DFT results

With DFT (PBE), we obtain for a Ge_Al center (6-fold site) in Ga₂Al₂SiO₈ (Cm) (site fraction 1/4) a lattice constant a of 12.47 Å, a lattice constant b of 2.960 Å, a lattice constant c of 9.380 Å, a mean distance from the doped site to its 6 nearest neighbours of 2.071 Å and a change in volume per atom of 3.625 %.
With DFT (PBEsol), we obtain for the (110) surface of LaTaN2O (Fmmm) (8.4 Å film) a surface energy of 1.34 J/m².
Calculations on an atomically thin sheet of InSbSTe₂ (R3m) (1-layer) with HSE06@PBE (remark: doubtful) yield an ionization potential of 5.60 eV.
With DFT-LDA, we obtain for an Y_Mg center (site 1 of 3) in MgZnO₂ (P3m1) (site fraction 1/9) a lattice constant a of 3.283 Å, a lattice constant c of 15.20 Å, a mean distance from the doped site to its 4 nearest neighbours of 2.140 Å and a change in volume per atom of 3.145 %.